DFT results

formula; system; theory; remark; result
OH-terminated amorphous SiO2 (4.1 OH nm⁻²); "reaction O-H* + Mo(C6H6)2 → O-Mo(C6H6)(C6H6·H)* at a full inhibitor layer of (dimethylamino)trimethylsilane (bound by SiMe3(NMe2) + H* → SiC3H9* + C2H7N; 2.8 per nm²), less one molecule per cell,, 10 Pa gas pressure, 1.45 nm² cell"; transition-state theory on rev-vdW-DF2//r2SCAN+rVV10; "not checked against measurements; a structure isn't fully relaxed; one patch of a glass that a learned potential made; the slab has a lower form; with estimated vibrations"; log10 of the forward rate per site in s⁻¹, ignoring the reverse reaction (250 °C) -15.4
bare molybdenum(110); "reaction MoCl5 → MoCl4* + Cl* at a full inhibitor layer of N,N-dimethylaniline (bound by PhNMe2 → C8H10N* + ½ H2; 2.0 per nm²), 10 Pa gas pressure, 1.54 nm² cell"; transition-state theory on optB88-vdW//r2SCAN+rVV10; "not checked against measurements; with estimated vibrations"; log10 of the forward rate per site in s⁻¹, ignoring the reverse reaction (400 °C) 4.1